Calculated properties

transition-state theory on r2SCAN+rVV10 gives the reaction Si-H* + MoCl5 → Si-Cl* + MoHCl4 (ligand's swap with surface hydrogen) on H-terminated Si(100)-(2×1) with one H per dimer atom (1.18 nm² cell) (remark: not checked against measurements) a log10 of the reaction rate per free site in s⁻¹ from the gas at 1 Torr and 100 °C of -0.1, a log10 of the reaction rate per free site in s⁻¹ from the gas at 1 Torr and 200 °C of -0.1, a log10 of the reaction rate per free site in s⁻¹ from the gas at 1 Torr and 300 °C of -0.1, a log10 of the reaction rate per free site in s⁻¹ from the gas at 1 Torr and 400 °C of 0.0, a log k (base 10, s⁻¹) referenced to the adsorbed state, T = 100 °C of 2.9 and a log k (base 10, s⁻¹) referenced to the adsorbed state, T = 200 °C of 4.8.
optB88-vdW//rev-vdW-DF2 predicts that the elementary step SiH3CH3* + * → CH3* + SiH3* on tetragonal WSi2(112) with Si termination (remark: not checked against measurements) has an energy of reaction with all species adsorbed separately of -1.17 eV.
r2SCAN gives a Zn atom (neighbours O at 1.81, 1.89 and 1.91 Å; nearest metal In at 2.99 Å; 3.75 Å from the defect) at an O vacancy holding one H (charge 0; as H on metal; the missing O was bonded to 3 In and 1 Zn; nearest metals Zn at 1.9 Å, In at 2.2 Å, In at 2.8 Å, In at 3.4 Å and Zn at 3.8 Å) in a-InGaZnO (In:Ga:Zn = 1:1:2) (remark: a learned potential made the glass; this form is never the stable one in HSE06) an integrated s spin density within the atom's PAW sphere of -0.004 electrons, a p contribution to the atom's net spin in its projector augmented-wave (PAW) sphere of 0.001 electrons and a l = 2 spin population in the atom's PAW augmentation sphere of 0.015 electrons.
ωB97X-D3(BJ) predicts that the activated complex in the gas-phase reaction between Al(CH3)3 and Si(OCH3)(OSiH3)3 yielding Al(CH3O)(CH3)2 and Si(CH3)(OSiH3)3 (singlet path; second reactant: a molecular model of a methoxy group; surface modeled: silica) has a length of the Al-C bond being cleaved of 2.18 Å, a MBO of the breaking Al–C bond of 0.43, a length of the Si-O bond being cleaved of 1.83 Å, a MBO of the breaking Si–O bond of 0.66, a bond-forming Al···O distance of 1.81 Å and a MBO of the forming Al–O bond of 0.68.
r2SCAN predicts that NaCl-type lanthanum monotelluride (r2SCAN structure) (remark: without dispersion, so weakly bound layers or chains may lie too far apart) has a specific Sharvin conductance, (001) plane of 0.500 ×10¹⁵ S/m², a specific Sharvin conductance, (110) plane of 0.538 ×10¹⁵ S/m² and a specific Sharvin conductance, (111) plane of 0.553 ×10¹⁵ S/m².
CCSD(T)//ωB97X-D3(BJ) gives the reaction SiH3O(g) → SiH3(g) + O(g) (parent molecule: siloxy radical) (remark: not checked against measurements) a bond dissociation energy at 0 K of 4.51 eV.
r2SCAN gives 4H-SiC:Ga (P63mc, [Ga] = 1.3×10²¹ cm⁻³, 2.78% of Si sites) (periodic array of neutral dopants, site beside 4 C (hexagonal), at the undoped r2SCAN lattice, site symmetry 3m, no spin-orbit coupling) (remark: not checked against measurements; another form is close in energy, and other methods may prefer it) a spectral weight retained by the unfolded band at E_F of 68 %, a Ga character of the band at the Fermi surface of 7.2 % and a contribution of the replaced host atom to the band at the Fermi surface before doping of 0.7 %.
CCSD(T)//ωB97X-D3(BJ) gives the gas-phase ion-pair formation e⁻ + HfMeF → HfF⁺ + CH3⁻ + e⁻ (remark: not checked against measurements; the spin-orbit correction may lower a closed shell slightly too much) a thermochemical reaction threshold ΔE(0 K) of 10.10 eV.
a collision-limit estimate on r2SCAN-D4//PBE0-D3(BJ) gives the gas-phase reaction SiH3(NH2) → SiH3 + NH2 (remark: not checked against measurements) an upper bound on log10(k∞/s⁻¹) at 200 °C of -26.3, an upper bound on log10(k∞/s⁻¹) at 300 °C of -18.6 and an upper bound on log10(k∞/s⁻¹) at 400 °C of -13.3.
optB88-vdW//rev-vdW-DF2 predicts that dissociation of adsorbed SiH2I into SiH2* and I* on Si-terminated TaSi2(10-12) (remark: not checked against measurements; the surface itself rearranges) has an energy of reaction with all species adsorbed separately of -0.59 eV.
rev-vdW-DF2 gives complex of Fe_W and a nearby H adatom in unsupported monolayer 2H-WS2 (remark: a lower bound, as the guest's own compounds aren't counted; not checked against measurements) a ΔE_f(q = 0) at the W-rich limit, with μ_Fe set by Fe(bcc) and μ_H by H2(g) of 2.98 eV and a ΔE_f(q = 0) at the S-rich limit, with μ_Fe set by Fe(bcc) and μ_H by H2(g) of 0.49 eV.
transition-state theory on ωB97M-V//r2SCAN+rVV10 predicts that tetrakis(tert-butoxo)hafnium adsorbed on a full inhibitor layer of butanethiol (bound by BuSH + OH* → C4H9S* + H2O; 3.3 per nm²) on amorphous HfO2 with 6.7 OH per nm² (1.19 nm² cell) (remark: not checked against measurements; crowded by its periodic images; one patch of a glass that a learned potential made; with estimated vibrations) has an Arrhenius activation energy of molecular desorption at 250 °C of 1.15 eV, a log10(k_des/s⁻¹) for molecular desorption at 150 °C of 7.1, a log10(k_des/s⁻¹) for molecular desorption at 250 °C of 9.8 and a log10(k_des/s⁻¹) for molecular desorption at 350 °C of 11.5.